tetragonal Ca-Au-Li compound CaAuLi3 [I4mm] | DFT-PBEsol | enthalpy of formation: -0.3 eV per atom
rhombohedral Ti-Ag-Ni compound Ti3Ag3Ni2 [R-3m] | SevenNet-l3i5 (machine-learned potential) | VRH shear modulus G: 33.42 GPa | Hill Young's modulus E_H: 92.08 GPa | C11: 187.4 GPa | C12: 116.1 GPa | C13: 76.42 GPa | C33: 214.3 GPa
cubic cobalt silver sulfide (Co2AgS4) [Fd-3m] | vdW-DF-cx | calculated energy gap: 0.0 eV
Mn6Cu2In [Immm] | DFT-r2SCAN (remark: not the ground state; doubtful) | D(E) averaged from about 0.2 eV below to about 0.2 eV above E_F: 0.721 states/eV per atom
Hf6Al2C [Fm-3m] | MS1 (remark: doubtful: it includes the strain energy of another functional's geometry) | enthalpy of formation: -0.3 eV per atom
hexagonal magnesium molybdenum nitride (MgMoN2) [P6_3/mmc], +1% uniaxial deformation along [11-20], cell otherwise fixed | GLLB-SC | calculated min. direct gap: 1.961 eV
4H-germanium, uniaxially strained by +1% along [0001] | GFN1-xTB (tight binding) | energy relative to the unstrained structure: 0.798 meV atom⁻¹ | stress along the uniaxial loading direction (positive for tension): 1.040 GPa
trigonal W3S2Se4 [P3m1], uniaxially strained by +1% along [11-20] | rev-vdW-DF2 | electron band mass: 0.43 m_e
Ca3In2O6 [I4/mmm] | DFT-r2SCAN | volume per atom: 15 Å^3/atom
trigonal Sn3Si4C5 [P3m1] | DFT-PBEsol | volume per atom: 15 Å^3/atom
rhombohedral Mn-Pd compound MnPd7 [R-3m] | DFT-r2SCAN (remark: doubtful) | volume per atom: 15 Å^3/atom
tetragonal W-Co compound WCo6 [I4/mmm] | DFT-r2SCAN | ρ_calc: 10.97 g/cc | mean distance to the closest neighbouring atom: 2.472 Å | unit-cell edge length a: 2.571 Å | c-axis lattice parameter: 24.61 Å | ⟨d⟩ from the Co site to its 8 NNs: 2.482 Å